First-principles data

[DFT (r2SCAN)] Gd2Mo3O12 [P-421m] (remark: the magnetic order is undecided): net magnetic moment μ = 0.00 μ_B/atom
[DFT (r2SCAN)] Bi16CuZr15O56 [P1] (remark: the magnetic order is undecided): net magnetic moment μ = 0.01 μ_B/atom